Simulation summary

Calculations on C9H5N (P-1) (at 0.5 GPa) with r2SCAN+rVV10 (remark: doubtful) yield an effective mass of electrons of 2.13 m_e. With r2SCAN+D3(BJ)-ATM, we obtain for Si$_{2}$HCl$_{5}$ (P2$_{1}$/c, monoclinic) (at 1.5 GPa) (remark: doubtful) an effective mass of electrons of 2.17 m_e.